Task: estimate the r2SCAN result for intergranular diffusion of nitrogen along the Σ5(310)[001] symmetrical tilt boundary of bcc tantalum (remark: this method missed its lab check).
Answer: ΔE for moving the solute from its most stable bulk Ta site to the segregation site (negative = downhill) -0.52 eV